Computed values

orthorhombic perovskite bismuth indate in No. 33 | the RPA on formation and cohesion (on r2SCAN's orbitals) (remark: from fcc In) | ACFDT-RPA formation energy -1.56 eV/atom